| Compound | Space group | System | Method | d(W–Se) of the most stretched bond at shear strain γ = 0% [angstrom] | d(W–Se) of the most stretched bond at shear strain γ = 1.4% [angstrom] | d(W–Se) of the most stretched bond at shear strain γ = 2.4% [angstrom] | d(W–Se) of the most stretched bond at shear strain γ = 3% [angstrom] | d(W–Se) of the most stretched bond at shear strain γ = 3.5% [angstrom] | d(W–Se) of the most stretched bond at shear strain γ = 4.4% [angstrom] |
|---|---|---|---|---|---|---|---|---|---|
| tungsten diselenide | #194 | 2H, relaxed (pure) shear in the (0001)[1-100] system | r2SCAN+rVV10 | 2.531 | 2.532 | 2.533 | 2.533 | 2.533 | 2.533 |